| Crystal | Case | Method | Remark | Result |
|---|---|---|---|---|
| amorphous ternary oxide containing indium and zinc in a mole ratio of 1 to 3 | O atom (bonded to 2 In and 2 Zn; 3.18 Å from the defect) at an O vacancy holding one H (charge +1; as H on metal; the missing O was bonded to 2 In and 2 Zn; nearest metals Zn at 1.8 Å, In at 2.2 Å, In at 2.4 Å, Zn at 2.6 Å and Zn at 3.0 Å) | HSE06 on r2SCAN geometries | such values missed their lab check; a learned potential made the glass; the sign means little, as η is near 1 | NQCC C_Q for ¹⁷O -3.28 MHz |
| amorphous InGaZnO4 (cooled at 270 K/ps) | O atom (bonded to 1 In, 1 Ga and 1 Zn at 1.79 to 2.07 Å), defect-free, quenched sample 4 | LAK on r2SCAN geometries | such values missed their lab check; a learned potential made the glass | NQCC C_Q for ¹⁷O 5.54 MHz |
| amorphous In-Ga-Zn-O (In:Ga:Zn = 3:1:1) | O atom (bonded to 3 In and 1 Ga; 3.32 Å from the defect) at an O vacancy (charge +2; the missing O was bonded to 1 In and 2 Ga; nearest metals Ga at 2.0 Å, In at 2.1 Å, Ga at 2.3 Å, Zn at 2.7 Å and In at 3.4 Å) | r²SCAN | such values missed their lab check; a learned potential made the glass | NQCC C_Q for ¹⁷O 4.03 MHz; η (EFG) 0.63 |
| amorphous In-Ga-Zn-O (In:Ga:Zn = 4:2:3) | O atom (bonded to 1 In, 1 Ga and 1 Zn at 1.89 to 2.08 Å), melt-quench model no. 1, without defects | HSE06 on r2SCAN geometries | such values missed their lab check; a learned potential made the glass | NQCC C_Q for ¹⁷O -2.30 MHz |